BEEF-vdW run on FeSi2 (Cmce), Li substituting for Si (site 1 of 2), 1 in 16 (remark: doubtful: the moment doesn't fit the electron count, so bands are partly filled on this k-mesh) finished: calculated widest gap near the Fermi level = 0.274 eV, calculated gap between filled and empty levels = 0.000 eV [measured: undoped FeSi2 (β, Cmce): band gap 0.85 eV (direct)]
DFT-HSE06 run on SrZn3Ga (I4mm), neutral O interstitial, 25-atom cell, from the pure elements (remark: doubtful: it includes the strain energy of another functional's geometry) finished: defect formation energy = -2.55 eV
EV93 run on Ga4Pt4La3 (#12), Pd substitutional on Pt (6-fold site), 1 in 12 finished: density of states within about 0.4 eV of the Fermi level = 0.500 states/eV per atom
DFT-r2SCAN run on ZnRhSc2(110) slab (#225), 11.5 Å film (remark: doubtful) finished: density of states within about 0.2 eV of the Fermi level = 0.666 states/eV per atom
PBEsol+D3 run on In5P2As2Sb (Cm), (010) surface, 6.5 Å film finished: calculated band gap = 0.52 eV
r²SCAN+rVV10 run on GaCoZr4(101) slab (#124), 8.3 Å film finished: density of states within about 0.2 eV of the Fermi level = 1.160 states/eV per atom
PBEsol+D3(BJ) run on Al2Mg2Se3Te2 (#164) finished: mean electron mass = 0.29 electron masses
DFT-PBEsol run on AlRhY4 (#216) finished: energy of formation = -0.51 eV per atom